Computed values

Task: estimate the DFT-r2SCAN result for RhZnGa2 intermetallic [Cmcm, No. 63].
Answer: ω_p 5.59 eV, rms Fermi velocity ⟨v_F²⟩^(1/2) 6.51 ×10⁵ m/s, figure of merit ρ_0λ 11.4 ×10⁻¹⁶ Ω m², ω_p,min 4.05 eV, highest plasma frequency ω_p in any direction 7.32 eV and resistivity–mean free path product along the best axis 7.20 ×10⁻¹⁶ Ω m²

Task: estimate the DFT-r2SCAN result for Sc5Ni4Zn intermetallic [P4/mmm, No. 123].
Answer: occupation n_3d per Sc atom 2.0, occupied Sc 3d band centre relative to E_F -2.08 eV, occupation n_3d per Ni atom 8.9, occupied Ni 3d band centre relative to E_F -2.11 eV, occupation n_3d per Zn atom 9.9 and occupied Zn 3d band centre relative to E_F -7.24 eV

Q: What does DFT-r2SCAN give for K2Mg[B6O7(OH)6]2·4H2O [P-1, No. 2]?
A: The average Bader volume per K atom is 21.0 Å³, the average Bader volume per Mg atom is 4.7 Å³, the average Bader volume per H atom is 1.7 Å³, the average Bader volume per B atom is 1.4 Å³ and the average Bader volume per O atom is 16.2 Å³.

Q: What does r2SCAN+rVV10 shifted to the HSE06 gap give for the chromium selenide CrSe2 [R3m, No. 160]?
A: The calculated energy difference ΔE (absorption onset minus band gap) is 0.37 eV, the E_onset (direct absorption, α = 10/μm) is 0.76 eV, the 589 nm absorption coefficient due to k-conserving transitions is 21 per μm and the ideal solar cell efficiency for a 0.5 μm thick absorber with direct absorption only is 6.1 %.

Q: What does DFT-r2SCAN give for the strontium manganese platinum silicide Sr2MnPt3Si4 [P-4m2, No. 115]?
A: The average Bader volume per Sr atom is 16.9 Å³, the average Bader volume per Mn atom is 13.8 Å³, the average Bader volume per Pt atom is 25.5 Å³ and the average Bader volume per Si atom is 15.1 Å³.

Q: What does r2SCAN+rVV10 give for C11H11N3S2 [P-1]?
A: The NN C–H separation is 1.08 Å, the NN C–N separation is 1.30 Å, the closest C–C contact distance is 1.39 Å, the NN C–S separation is 1.66 Å and the NN N–S separation is 1.69 Å.

Task: estimate the DFT-r2SCAN result for La2MgCo9 [R3m].
Answer: ω_p 2.37 eV, rms Fermi velocity ⟨v_F²⟩^(1/2) 1.83 ×10⁵ m/s, figure of merit ρ_0λ 21.2 ×10⁻¹⁶ Ω m², ω_p,min 2.25 eV, highest plasma frequency ω_p in any direction 2.42 eV and resistivity–mean free path product along the best axis 19.5 ×10⁻¹⁶ Ω m²

Q: What does DFT-r2SCAN give for La2IrPdGe4 [Amm2]?
A: The shear modulus G is 42.4 GPa, the tensile modulus is 112 GPa, the negative ratio of transverse to axial strain is 0.32, the crystal density is 8.57 g cm⁻³, the bulk modulus (K) is 104 GPa and the universal anisotropy index A^U is 0.19.